We ran r²SCAN with spin–orbit coupling on free carriers (electrons) in Hf₂ZrGeO₈ [I4̄2m] and found that its Seebeck coefficient at 900 K (doping 1e+18 per cm³) is -834 μV/K, its Seebeck coefficient at 900 K (doping 1e+19 per cm³) is -636 μV/K, its Seebeck coefficient at 900 K (doping 1e+20 per cm³) is -437 μV/K and its Seebeck coefficient at 900 K (doping 1e+21 per cm³) is -238 μV/K.

When hole transport in Pt₃In₂ [P6₃/mmc] is calculated with r²SCAN with spin–orbit coupling (remark: The undoped crystal's own electrons and holes change the coefficient by 10 μV/K or more up to 10²¹ per cm³ at 300 K, up to 10²¹ at 600 K and up to 10²¹ at 900 K, and the second set's often at heavier doping and lower temperature too. Those values, of which some even have their sign reversed, hang on the overlap, and on giving electrons and holes the same relaxation time), the Seebeck coefficient at 900 K (doping 1e+18 per cm³) is -8 μV/K, the Seebeck coefficient at 900 K (doping 1e+19 per cm³) is -8 μV/K, the Seebeck coefficient at 900 K (doping 1e+20 per cm³) is -6 μV/K and the Seebeck coefficient at 900 K (doping 1e+21 per cm³) is 9 μV/K.

We ran r²SCAN with spin–orbit coupling on hole transport in AuNb(PO₄)₂ [C2/m] (remark: The undoped crystal's own electrons and holes change the coefficient by 10 μV/K or more up to 10¹⁹ per cm³ at 900 K, and the second set's often at heavier doping and lower temperature too. Those values hang on the gap, and on giving electrons and holes the same relaxation time. r2SCAN usually makes a gap too narrow. HSE06 gives these bands a gap of 2.25 eV; The holes are so heavy that they may hop rather than move in bands, which the calculation assumes) and found that its Seebeck coefficient at 900 K (doping 1e+18 per cm³) is 124 μV/K, its Seebeck coefficient at 900 K (doping 1e+19 per cm³) is 591 μV/K, its Seebeck coefficient at 900 K (doping 1e+20 per cm³) is 403 μV/K and its Seebeck coefficient at 900 K (doping 1e+21 per cm³) is 201 μV/K.

When hole transport in Ag₃SiP₇ [P2₁/m] is calculated with HSE06 with spin–orbit coupling, the Seebeck coefficient at 900 K (doping 1e+18 per cm³) is 513 μV/K, the Seebeck coefficient at 900 K (doping 1e+19 per cm³) is 447 μV/K, the Seebeck coefficient at 900 K (doping 1e+20 per cm³) is 256 μV/K and the Seebeck coefficient at 900 K (doping 1e+21 per cm³) is 99 μV/K.

When hole transport in M-Nb₂O₅ [I4/mmm] is calculated with HSE06 with spin–orbit coupling (remark: The holes are so heavy that they may hop rather than move in bands, which the calculation assumes), the Seebeck coefficient at 900 K (doping 1e+18 per cm³) is 826 μV/K, the Seebeck coefficient at 900 K (doping 1e+19 per cm³) is 628 μV/K, the Seebeck coefficient at 900 K (doping 1e+20 per cm³) is 429 μV/K and the Seebeck coefficient at 900 K (doping 1e+21 per cm³) is 227 μV/K.

We ran r²SCAN with spin–orbit coupling on free carriers (electrons) in BaPt₂P₃ [P2₁/c] (remark: The undoped crystal's own electrons and holes change the coefficient by 10 μV/K or more up to 10¹⁸ per cm³ at 300 K, up to 10²⁰ at 600 K and up to 10²⁰ at 900 K, and the second set's often at heavier doping and lower temperature too. Those values, of which some even have their sign reversed, hang on the gap, and on giving electrons and holes the same relaxation time. r2SCAN usually makes a gap too narrow. HSE06 gives these bands a gap of 0.46 eV) and found that its Seebeck coefficient at 900 K (doping 1e+18 per cm³) is 9 μV/K, its Seebeck coefficient at 900 K (doping 1e+19 per cm³) is -8 μV/K, its Seebeck coefficient at 900 K (doping 1e+20 per cm³) is -140 μV/K and its Seebeck coefficient at 900 K (doping 1e+21 per cm³) is -111 μV/K.

When free carriers (electrons) in SrTiTeO₆ [P312] is calculated with HSE06 with spin–orbit coupling, the Seebeck coefficient at 900 K (doping 1e+18 per cm³) is -648 μV/K, the Seebeck coefficient at 900 K (doping 1e+19 per cm³) is -450 μV/K, the Seebeck coefficient at 900 K (doping 1e+20 per cm³) is -257 μV/K and the Seebeck coefficient at 900 K (doping 1e+21 per cm³) is -92 μV/K.

We ran HSE06 with spin–orbit coupling on hole transport in Y₂AgAuO₄ [P6̄m2] and found that its Seebeck coefficient at 900 K (doping 1e+18 per cm³) is 788 μV/K, its Seebeck coefficient at 900 K (doping 1e+19 per cm³) is 590 μV/K, its Seebeck coefficient at 900 K (doping 1e+20 per cm³) is 391 μV/K and its Seebeck coefficient at 900 K (doping 1e+21 per cm³) is 184 μV/K.

We ran r²SCAN with spin–orbit coupling on electrons in BaSrMgSb2 [Cmc21] (remark: The undoped crystal's own electrons and holes change the coefficient by 10 μV/K or more up to 10¹⁸ per cm³ at 900 K, and the second set's often at heavier doping and lower temperature too. Those values hang on the gap, and on giving electrons and holes the same relaxation time. r2SCAN usually makes a gap too narrow. HSE06 gives these bands a gap of 0.87 eV) and found that its Seebeck coefficient at 900 K (doping 1e+18 per cm³) is -414 μV/K, its Seebeck coefficient at 900 K (doping 1e+19 per cm³) is -330 μV/K and its Seebeck coefficient at 900 K (doping 1e+20 per cm³) is -155 μV/K.

When free carriers (electrons) in AlPS₄ [P222] is calculated with HSE06 with spin–orbit coupling, the Seebeck coefficient at 900 K (doping 1e+18 per cm³) is -763 μV/K, the Seebeck coefficient at 900 K (doping 1e+19 per cm³) is -565 μV/K, the Seebeck coefficient at 900 K (doping 1e+20 per cm³) is -366 μV/K and the Seebeck coefficient at 900 K (doping 1e+21 per cm³) is -167 μV/K.

We ran r²SCAN with spin–orbit coupling on electrons in Y2Si2O7 [P21/m] and found that its Seebeck coefficient at 900 K (doping 1e+18 per cm³) is -593 μV/K, its Seebeck coefficient at 900 K (doping 1e+19 per cm³) is -396 μV/K, its Seebeck coefficient at 900 K (doping 1e+20 per cm³) is -208 μV/K and its Seebeck coefficient at 900 K (doping 1e+21 per cm³) is -74 μV/K.

We ran r²SCAN with spin–orbit coupling on hole transport in Ge₂OF₅ [C2/m] and found that its Seebeck coefficient at 900 K (doping 1e+18 per cm³) is 791 μV/K, its Seebeck coefficient at 900 K (doping 1e+19 per cm³) is 592 μV/K, its Seebeck coefficient at 900 K (doping 1e+20 per cm³) is 394 μV/K and its Seebeck coefficient at 900 K (doping 1e+21 per cm³) is 190 μV/K.

When free carriers (electrons) in ordered SrSe₀.₂S₀.₈ [C2/m] is calculated with r²SCAN with spin–orbit coupling, the Seebeck coefficient at 900 K (doping 1e+18 per cm³) is -639 μV/K, the Seebeck coefficient at 900 K (doping 1e+19 per cm³) is -441 μV/K, the Seebeck coefficient at 900 K (doping 1e+20 per cm³) is -247 μV/K and the Seebeck coefficient at 900 K (doping 1e+21 per cm³) is -83 μV/K.

When hole transport in Ba₄OCl₆ [P6₃mc] is calculated with HSE06 with spin–orbit coupling (remark: The holes are so heavy that they may hop rather than move in bands, which the calculation assumes), the Seebeck coefficient at 900 K (doping 1e+18 per cm³) is 810 μV/K, the Seebeck coefficient at 900 K (doping 1e+19 per cm³) is 611 μV/K, the Seebeck coefficient at 900 K (doping 1e+20 per cm³) is 413 μV/K and the Seebeck coefficient at 900 K (doping 1e+21 per cm³) is 211 μV/K.

When free carriers (electrons) in Sr₄Nb₂O₉ [P6₃/m] is calculated with HSE06 with spin–orbit coupling, the Seebeck coefficient at 900 K (doping 1e+18 per cm³) is -749 μV/K, the Seebeck coefficient at 900 K (doping 1e+19 per cm³) is -550 μV/K, the Seebeck coefficient at 900 K (doping 1e+20 per cm³) is -353 μV/K and the Seebeck coefficient at 900 K (doping 1e+21 per cm³) is -159 μV/K.

We ran r²SCAN with spin–orbit coupling on electrons in Sc3OsC4 [C2/m] (remark: The undoped crystal's own electrons and holes change the coefficient by 10 μV/K or more up to 10²¹ per cm³ at 300 K, up to 10²¹ at 600 K and up to 10²¹ at 900 K, and the second set's often at heavier doping and lower temperature too. Those values, of which some even have their sign reversed, hang on the overlap, and on giving electrons and holes the same relaxation time. r2SCAN can close a real gap. HSE06 gives these bands no gap) and found that its Seebeck coefficient at 900 K (doping 1e+18 per cm³) is 24 μV/K, its Seebeck coefficient at 900 K (doping 1e+19 per cm³) is 24 μV/K, its Seebeck coefficient at 900 K (doping 1e+20 per cm³) is 24 μV/K and its Seebeck coefficient at 900 K (doping 1e+21 per cm³) is 23 μV/K.

When hole transport in MgZn₂Se₃ [Cc] is calculated with r²SCAN with spin–orbit coupling, the Seebeck coefficient at 900 K (doping 1e+18 per cm³) is 699 μV/K, the Seebeck coefficient at 900 K (doping 1e+19 per cm³) is 501 μV/K, the Seebeck coefficient at 900 K (doping 1e+20 per cm³) is 307 μV/K and the Seebeck coefficient at 900 K (doping 1e+21 per cm³) is 138 μV/K.

When holes in C18H6Mg3O12 [R-3] is calculated with r²SCAN with spin–orbit coupling (remark: The holes are so heavy that they may hop rather than move in bands, which the calculation assumes), the Seebeck coefficient at 900 K (doping 1e+18 per cm³) is 896 μV/K, the Seebeck coefficient at 900 K (doping 1e+19 per cm³) is 698 μV/K, the Seebeck coefficient at 900 K (doping 1e+20 per cm³) is 500 μV/K and the Seebeck coefficient at 900 K (doping 1e+21 per cm³) is 304 μV/K.

When free carriers (electrons) in Ba₂CdUO₆ [Fm3̄m] is calculated with HSE06 with spin–orbit coupling (remark: The electrons are so heavy that they may hop rather than move in bands, which the calculation assumes), the Seebeck coefficient at 900 K (doping 1e+18 per cm³) is -815 μV/K, the Seebeck coefficient at 900 K (doping 1e+19 per cm³) is -620 μV/K, the Seebeck coefficient at 900 K (doping 1e+20 per cm³) is -421 μV/K and the Seebeck coefficient at 900 K (doping 1e+21 per cm³) is -217 μV/K.

When free carriers (electrons) in ordered Ba₀.₅Sr₀.₅CuSeF [P4mm] is calculated with r²SCAN with spin–orbit coupling, the Seebeck coefficient at 900 K (doping 1e+18 per cm³) is -571 μV/K, the Seebeck coefficient at 900 K (doping 1e+19 per cm³) is -376 μV/K, the Seebeck coefficient at 900 K (doping 1e+20 per cm³) is -198 μV/K and the Seebeck coefficient at 900 K (doping 1e+21 per cm³) is -66 μV/K.

When hole transport in Al₅O₆(BO₃) [Cmc2₁] is calculated with HSE06 with spin–orbit coupling (remark: The holes are so heavy that they may hop rather than move in bands, which the calculation assumes), the Seebeck coefficient at 900 K (doping 1e+18 per cm³) is 825 μV/K, the Seebeck coefficient at 900 K (doping 1e+19 per cm³) is 627 μV/K, the Seebeck coefficient at 900 K (doping 1e+20 per cm³) is 428 μV/K and the Seebeck coefficient at 900 K (doping 1e+21 per cm³) is 228 μV/K.

We ran HSE06 with spin–orbit coupling on free carriers (electrons) in sodalite-type Cd₄Al₆O₁₂Te and found that its Seebeck coefficient at 900 K (doping 1e+18 per cm³) is -505 μV/K, its Seebeck coefficient at 900 K (doping 1e+19 per cm³) is -309 μV/K and its Seebeck coefficient at 900 K (doping 1e+20 per cm³) is -133 μV/K.

When hole transport in Ba₆Hf₅S₁₆ [I4/mmm] is calculated with HSE06 with spin–orbit coupling, the Seebeck coefficient at 900 K (doping 1e+18 per cm³) is 734 μV/K, the Seebeck coefficient at 900 K (doping 1e+19 per cm³) is 544 μV/K, the Seebeck coefficient at 900 K (doping 1e+20 per cm³) is 346 μV/K and the Seebeck coefficient at 900 K (doping 1e+21 per cm³) is 150 μV/K.

When hole transport in Sn₂OF₅ [C2/m] is calculated with r²SCAN with spin–orbit coupling, the Seebeck coefficient at 900 K (doping 1e+18 per cm³) is 784 μV/K, the Seebeck coefficient at 900 K (doping 1e+19 per cm³) is 586 μV/K, the Seebeck coefficient at 900 K (doping 1e+20 per cm³) is 387 μV/K and the Seebeck coefficient at 900 K (doping 1e+21 per cm³) is 184 μV/K.

When holes in As2O5 [P41212] is calculated with r²SCAN with spin–orbit coupling (remark: The holes are so heavy that they may hop rather than move in bands, which the calculation assumes), the Seebeck coefficient at 900 K (doping 1e+18 per cm³) is 799 μV/K, the Seebeck coefficient at 900 K (doping 1e+19 per cm³) is 600 μV/K, the Seebeck coefficient at 900 K (doping 1e+20 per cm³) is 402 μV/K and the Seebeck coefficient at 900 K (doping 1e+21 per cm³) is 206 μV/K.

When free carriers (electrons) in YOF [Pnma] is calculated with r²SCAN with spin–orbit coupling, the Seebeck coefficient at 900 K (doping 1e+18 per cm³) is -858 μV/K, the Seebeck coefficient at 900 K (doping 1e+19 per cm³) is -659 μV/K, the Seebeck coefficient at 900 K (doping 1e+20 per cm³) is -461 μV/K and the Seebeck coefficient at 900 K (doping 1e+21 per cm³) is -262 μV/K.

We ran HSE06 with spin–orbit coupling on holes in LaInS3 [Pnma] and found that its Seebeck coefficient at 900 K (doping 1e+18 per cm³) is 737 μV/K, its Seebeck coefficient at 900 K (doping 1e+19 per cm³) is 538 μV/K, its Seebeck coefficient at 900 K (doping 1e+20 per cm³) is 340 μV/K and its Seebeck coefficient at 900 K (doping 1e+21 per cm³) is 144 μV/K.

When free carriers (electrons) in HfSnO₄ [I4₁md] is calculated with HSE06 with spin–orbit coupling, the Seebeck coefficient at 900 K (doping 1e+18 per cm³) is -502 μV/K, the Seebeck coefficient at 900 K (doping 1e+19 per cm³) is -306 μV/K and the Seebeck coefficient at 900 K (doping 1e+20 per cm³) is -131 μV/K.

We ran HSE06 with spin–orbit coupling on hole transport in BaAl₂Ti₂O₈ [P3̄] and found that its Seebeck coefficient at 900 K (doping 1e+18 per cm³) is 877 μV/K, its Seebeck coefficient at 900 K (doping 1e+19 per cm³) is 679 μV/K, its Seebeck coefficient at 900 K (doping 1e+20 per cm³) is 480 μV/K and its Seebeck coefficient at 900 K (doping 1e+21 per cm³) is 282 μV/K.

When free carriers (electrons) in ordered Hg₀.₂₅Cd₀.₇₅Te [P4̄3m] is calculated with r²SCAN with spin–orbit coupling (remark: The undoped crystal's own electrons and holes change the coefficient by 10 μV/K or more up to 10¹⁸ per cm³ at 900 K, and the second set's often at heavier doping and lower temperature too. Those values hang on the gap, and on giving electrons and holes the same relaxation time. r2SCAN usually makes a gap too narrow. HSE06 gives these bands a gap of 0.82 eV), the Seebeck coefficient at 900 K (doping 1e+18 per cm³) is -244 μV/K and the Seebeck coefficient at 900 K (doping 1e+19 per cm³) is -144 μV/K.

When electrons in C2H9NO6P2 [P-1] is calculated with HSE06 with spin–orbit coupling, the Seebeck coefficient at 900 K (doping 1e+18 per cm³) is -598 μV/K, the Seebeck coefficient at 900 K (doping 1e+19 per cm³) is -400 μV/K, the Seebeck coefficient at 900 K (doping 1e+20 per cm³) is -208 μV/K and the Seebeck coefficient at 900 K (doping 1e+21 per cm³) is -64 μV/K.

We ran HSE06 with spin–orbit coupling on hole transport in CuRhS₂ [R3̄m] and found that its Seebeck coefficient at 900 K (doping 1e+18 per cm³) is 776 μV/K, its Seebeck coefficient at 900 K (doping 1e+19 per cm³) is 578 μV/K, its Seebeck coefficient at 900 K (doping 1e+20 per cm³) is 380 μV/K and its Seebeck coefficient at 900 K (doping 1e+21 per cm³) is 185 μV/K.